The (O_N + H_i) complex in wurtzite GaN (#186) (charge 0, atom: Ga with 1 O at 1.92 Å and 3 N at 1.92 to 1.94 Å, 1.9 Å from the defect) was studied in r²SCAN, where its net Bader charge on Ga in the ground state equals 1.66 e and its Bader charge difference Δq of Ga (defective minus pristine crystal) equals 0.05 e.